Calculated properties

With r²SCAN, we obtain for O diffusion along the Σ9 (114)[1-10] symmetric tilt grain boundary in fcc Cu (remark: this method missed its lab check) a relative energy of substitutional O, referenced to the most stable O state there of 0.58 eV and a relative energy of interstitial O, referenced to the most stable O state there of 0.00 eV.